First-principles data

## Tl2Fe2O5 [No. 123]
r²SCAN+U results
formation energy from the elements: -1.23 eV per atom

## AgAl3Te5 [No. 4]
HSE06 results
calculated band-gap energy: 2.29 eV

## RbMgIBr2 [P4/mbm]
r2SCAN results
density: 4.02 g/cm³
decomposition energy ΔE_d (compound minus competing phases): 44 meV/atom
cohesive energy (E_coh): 2.95 eV per atom

## Li2Mn2AlP3 [Imm2]
r²SCAN+rVV10 results
formation energy from the elements: -0.62 eV per atom

## Cs2C2O4(CO3) [No. 4]
r2SCAN results
V/N: 18.9 A^3/atom

## LuMnNi4 [No. 216], transition: Curie
PBE linear response results
Curie-Weiss temperature from linear response: 349 K
magnon band width W_mag (linear-response method): 40 meV
spin stiffness D from linear-response theory: 166 meV Å²

## half-Heusler TaCoSn [F-43m]
r2SCAN results
G: 96 GPa
modulus of elasticity in tension: 243 GPa

## TmPtGe2 [No. 71]
r2SCAN results
V/N: 18.9 A^3/atom

## Ta6Ni8Be15 [No. 225]
r2SCAN results
density: 9.35 g/cm³
decomposition energy ΔE_d (compound minus competing phases): -72 meV/atom
cohesive energy (E_coh): 5.32 eV per atom
DOS at E_F: 0.31 per eV per atom

## dolomite-type SrMg(CO3)2
r2SCAN results
electronic contribution to the dielectric constant from r2SCAN: 2.60

## Cs4TaSbCl12 [No. 123]
r²SCAN+rVV10 results
formation energy from the elements: -1.92 eV per atom

## Y2MgMnO6 [No. 14]
r²SCAN+U results
V/N: 10.9 A^3/atom

## MnBrCl [No. 18]
r²SCAN+U+rVV10 results
density: 3.86 g/cm³
decomposition energy ΔE_d (compound minus competing phases): 34 meV/atom

## CuMn2F6 [No. 1]
r²SCAN+U results
V/N: 12.7 A^3/atom

## AgMnCrO5 [No. 15]
r²SCAN+rVV10 results
formation energy from the elements: -1.62 eV per atom

## ZrNI [R-3m]
r²SCAN+rVV10 results
formation energy from the elements: -1.65 eV per atom

## SrAgSF [No. 129]
r²SCAN+rVV10 results
density: 5.53 g/cm³
decomposition energy ΔE_d (compound minus competing phases): -28 meV/atom
cohesive energy (E_coh): 4.57 eV per atom

## TaAuAl [No. 91]
r2SCAN results
V/N: 16.3 A^3/atom

## Ca2CdWO6 [No. 14]
r²SCAN+U results
V/N: 12.7 A^3/atom

## ScFe6Ga6 [No. 71]
r2SCAN results
magnetic moment: 1.10 Bohr magnetons per atom

## NiBeB [No. 63]
r2SCAN results
formation energy from the elements: -0.17 eV per atom

## InTeI [No. 166]
rev-vdW-DF2 results
formation energy from the elements: -0.36 eV per atom

## BaZnGa [Pmma]
r2SCAN results
formation energy from the elements: -0.37 eV per atom

## Na2Ni5Co2O14 [C2]
r²SCAN+rVV10 results
calculated band-gap energy: 0.70 eV

## Tl2C15F2 [No. 6]
r²SCAN+rVV10 results
calculated band-gap energy: 0.00 eV

## Co2As [No. 189]
r2SCAN results
largest site-resolved magnetic moment: 1.66 Bohr magnetons
magnetisation μ_0M: 0.36 T
modulus of the electron spin polarization P(E_F): 13 %

## AgAuF5 [No. 74]
r2SCAN results
magnetic moment: 0.00 Bohr magnetons per atom

## Cs2ScIBr6 [Fm-3m], no spin
r²SCAN+rVV10 results
V/N: 39.5 A^3/atom

## K2BeGe3 [No. 44]
HSE06 results
calculated lowest direct bandgap: 0.59 eV

## CeFeSi3 [No. 107]
r2SCAN results
formation energy from the elements: -0.52 eV per atom

## Ba3Tb2O5I2 [No. 136]
r²SCAN+rVV10 results
formation energy from the elements: -3.14 eV per atom

## NiMnS2 [No. 26]
r2SCAN results
density: 3.90 g/cm³
decomposition energy ΔE_d (compound minus competing phases): 72 meV/atom
cohesive energy (E_coh): 4.18 eV per atom